DFT results

Within r2SCAN, a film of crystalline Mo on a-HfSiO$_4$, with 4.5 interfacial O atoms per nm² (remark: a learned potential made the glass; this method failed its lab check) is found to have a Φ$_m$,eff of 4.405 eV. a film of crystalline WC on a-ZrO$_2$, with 7 interfacial O atoms per nm² was studied in r2SCAN (remark: a learned potential made the glass; this method failed its lab check), where its Φ$_m$,eff equals 4.326 eV. Within r2SCAN, a film of Ni$_3$Ga on a-ZrO$_2$ (remark: a learned potential made the glass; this method failed a lab check: effective work function on HfO₂) is found to have a Φ$_m$,eff of 4.278 eV. a film of HfV on a-HfO$_2$ was studied in r2SCAN (remark: a learned potential made the glass; this method failed a lab check: effective work function on HfO₂), where its Φ$_m$,eff equals 3.623 eV. a film of Zr$_3$V on a-HfO$_2$ was studied in r2SCAN (remark: a learned potential made the glass; this method failed a lab check: effective work function on HfO₂), where its Φ$_m$,eff equals 3.438 eV. a film of crystalline HfNb on a-HfSiO$_4$, with 4.5 interfacial O atoms per nm² was studied in r2SCAN (remark: a learned potential made the glass; this method failed its lab check), where its Φ$_m$,eff equals 3.996 eV. a film of Ru$_3$Mo on a-HfO$_2$ was studied in r2SCAN (remark: a learned potential made the glass; this method failed a lab check: effective work function on HfO₂), where its Φ$_m$,eff equals 4.193 eV. a film of largely disordered Ba on a-HfO$_2$, with 4.5 interfacial O atoms per nm² was studied in r2SCAN (remark: a learned potential made the glass; this method failed its lab check), where its Φ$_m$,eff equals 3.278 eV.